{"formula": "trigonal Cr₂Ti₃NbN₆", "sg": "P3m1", "xc": "HSE06 hybrid DFT", "density of states within about 0.4 eV of the Fermi level [states/eV per atom]": 0.251, "spin polarisation near the Fermi level [%]": -9.79, "largest spin moment on one atom [μB]": 2.569}
{"formula": "orthorhombic TiVMo₂Pd₂", "sg": "Imma", "xc": "r2SCAN+SOC", "density of states within about 0.4 eV of the Fermi level [states/eV per atom]": 0.634, "energy of mixing from VMoPd and TiMoPd in the P4/nmm structure [meV/atom]": -9.198}
{"formula": "Y3GeTe2", "sg": "C2/m", "case": "Lu substituting for Y (site 2 of 2), 1 in 18", "xc": "HSE06 hybrid DFT", "density of states within about 0.4 eV of the Fermi level [states/eV per atom]": 0.285}
{"formula": "orthorhombic Ni₁₀Ag₂ZnSb₃", "sg": "Pmm2", "case": "far pair", "xc": "HSE06 hybrid DFT", "density of states within about 0.4 eV of the Fermi level [states/eV per atom]": 0.425}
{"formula": "hexagonal Y₃PtAl₃Ge₂", "sg": "P-62m", "case": "V_{Ge} (q = 0) center, 27-atom cell", "xc": "optPBE-vdW", "density of states within about 0.4 eV of the Fermi level [states/eV per atom]": 0.409}
{"formula": "eta-Fe₅Si₃", "case": "Nb_{Fe} center (8-fold site), 1 in 20", "xc": "HSE06 hybrid DFT", "density of states within about 0.4 eV of the Fermi level [states/eV per atom]": 0.247, "spin polarisation near the Fermi level [%]": -18.72, "net spin moment of the cell [μB]": 40.2, "largest spin moment on one atom [μB]": 2.660}
{"formula": "orthorhombic Ba₄Au₃Zn", "sg": "Pmm2", "case": "In_{Zn} center, 1 in 4", "xc": "DFT-LDA", "density of states within about 0.4 eV of the Fermi level [states/eV per atom]": 0.686}
{"formula": "tetragonal ordered Ta₀.₁₂₅Nb₀.₈₇₅", "sg": "I4/mmm", "case": "V_{Ta} (q = 0) center, 32-atom cell", "xc": "r2SCAN meta-GGA", "density of states within about 0.4 eV of the Fermi level [states/eV per atom]": 1.333}
{"formula": "monoclinic Ti₅Ir₆Zn", "sg": "C2/m", "case": "Zn_{Ir} (q = 0) center (next to 4 Ir, 6 Ti and 2 Zn), 24-atom cell", "xc": "r2SCAN meta-GGA", "density of states within about 0.4 eV of the Fermi level [states/eV per atom]": 0.643}
{"formula": "orthorhombic Pd₇PtGe₄Si₄", "sg": "Fmm2", "case": "middle pair", "xc": "r2SCAN meta-GGA", "density of states within about 0.4 eV of the Fermi level [states/eV per atom]": 0.247, "interaction energy of the pair (negative for attraction) [eV]": 0.010}
{"formula": "cubic Al₅S₈", "sg": "F-43m", "xc": "HSE06 hybrid DFT", "density of states within about 0.4 eV of the Fermi level [states/eV per atom]": 0.371}
{"formula": "trigonal Ta₃CrAl₂C₂", "sg": "P3m1", "case": "C_{Al} (q = 0) center (15-fold site), 32-atom cell", "xc": "r2SCAN meta-GGA", "density of states within about 0.4 eV of the Fermi level [states/eV per atom]": 0.448}
{"formula": "cubic Mg₆Si₂N", "sg": "Fm-3m", "case": "Co_{Mg} center, 1 in 48", "xc": "optPBE-vdW", "density of states within about 0.4 eV of the Fermi level [states/eV per atom]": 0.374, "spin polarisation near the Fermi level [%]": -2.10, "net spin moment of the cell [μB]": 1.299, "largest spin moment on one atom [μB]": 1.040}
{"formula": "orthorhombic BaCuMnSe₃", "sg": "Cmcm", "xc": "BLYP", "density of states within about 0.4 eV of the Fermi level [states/eV per atom]": 0.390, "spin polarisation near the Fermi level [%]": 79.24, "largest spin moment on one atom [μB]": 3.817}
{"formula": "cubic FeV₂O₄", "sg": "Fd-3m", "xc": "PBEsol+U", "density of states within about 0.4 eV of the Fermi level [states/eV per atom]": 0.489, "largest spin moment on one atom [μB]": 4.038}
{"formula": "orthorhombic Mo₃VS₆Se₂", "sg": "Imm2", "case": "Te_{Se} center, 1 in 4", "xc": "rev-vdW-DF2", "remark": "doubtful", "density of states within about 0.4 eV of the Fermi level [states/eV per atom]": 0.359}
{"formula": "rhombohedral La₈SbP₃Te₄", "sg": "R-3m", "case": "V_{La} (q = 0) center (next to 2 P, 1 Sb and 3 Te), 32-atom cell", "xc": "mBEEF", "density of states within about 0.4 eV of the Fermi level [states/eV per atom]": 0.389}
{"formula": "orthorhombic Zr₃MoV₂Si₃", "sg": "Amm2", "xc": "rSCAN", "density of states within about 0.4 eV of the Fermi level [states/eV per atom]": 0.677, "spin polarisation near the Fermi level [%]": 18.62, "largest spin moment on one atom [μB]": 1.711}
{"formula": "γ-molybdenum monocarbide", "case": "Mg_{Mo} center, 1 in 18", "xc": "r2SCAN meta-GGA", "density of states within about 0.4 eV of the Fermi level [states/eV per atom]": 0.304}
{"formula": "tetragonal Pd₃AgCu₂", "sg": "P4/mmm", "case": "Cu_{Pd} (q = 0) center (8-fold site), 24-atom cell", "xc": "DFT (PBEsol)", "density of states within about 0.4 eV of the Fermi level [states/eV per atom]": 0.811}
{"formula": "hexagonal Ti₂MoC₂Si", "sg": "P-6m2", "case": "B_{C} center (next to 3 Mo and 3 Ti), 1 in 16", "xc": "HSE06 hybrid DFT", "remark": "doubtful: the cells may differ in a second way, such as a distortion that only some of them made, so their differences needn't come from the stated change", "density of states within about 0.4 eV of the Fermi level [states/eV per atom]": 0.297}
{"formula": "MnAsSe₄", "case": "Se_{As} (q = 0) center in a sheet, 36-atom cell", "xc": "DFT-LDA", "density of states within about 0.4 eV of the Fermi level [states/eV per atom]": 0.349, "spin polarisation near the Fermi level [%]": 2.16, "net spin moment of the cell [μB]": 14.18, "largest spin moment on one atom [μB]": 2.775}
{"formula": "monoclinic GaAlNAs", "sg": "Cm", "case": "Al_{As} (q = 0) center (next to 1 Al and 3 Ga), 36-atom cell", "xc": "DFT (PBEsol)", "density of states within about 0.4 eV of the Fermi level [states/eV per atom]": 0.156}
{"formula": "triclinic Sn₄Si₄C₃Ge₅", "sg": "P1", "case": "As_{Ge} center (site 1 of 5), 1 in 10", "xc": "DFT-LDA", "density of states within about 0.4 eV of the Fermi level [states/eV per atom]": 0.155}